Computed values

We ran r2SCAN+rVV10 on CuCdBeAlTe4 in I-4, no. 82 and found that its volume is 27.4 Å³/atom.
We ran r2SCAN+rVV10 on Fr2Sr2Ta3O10 in I4/mmm and found that its volume is 15.5 Å³/atom.
We ran r2SCAN on Ba3Sr3Be2O8 in P1, no. 1 and found that its volume is 16.1 Å³/atom.
We ran r2SCAN+rVV10 on RbBa6SrBi3Te3 in R3, no. 146 and found that its volume is 41.3 Å³/atom.